Task: estimate the DFT (PBEsol) result for the (11-20) rhombohedral Sc<sub>2</sub>CSe surface (R-3m, no. 166) (film 7.0 angstroms in thickness).
Answer: CBM depth below vacuum 3.34 eV